Computed values

Q: What does PET-OMAD-S+D3(BJ) (machine-learned potential) give for BaAgBiS3 (P21/m) (remark: without LO-TO splitting)?
A: The top zone-centre optical mode is 269 cm⁻¹.

Task: estimate the DFT (PBEsol) result for V2Mn3CoSi2 (R3m) (remark: without LO-TO splitting).
Answer: top zone-centre optical mode 383 cm⁻¹